Crystal & Symmetry & System & Theory & Result \\
\hline
Sr3WO6 & R-3 & Ta substituting for W (site 1 of 2), 1 in 4 & hybrid DFT (HSE06) & calculated largest Eg near the Fermi energy 4.338 eV; calculated energy gap between occupied and unoccupied states 0.466 eV; net magnetic moment of the simulation cell (spin only) 1 μB; max. atomic spin moment ms 0.148 μB \\
Ti5TaIr2 & P-4m2 & neutral Ti vacancy (site 1 of 2), 32-atom cell & DFT (r2SCAN) & mean radial displacement of the defect's first coordination shell (positive outward) -0.015 Å; maximum atomic displacement in the host lattice 0.319 Å \\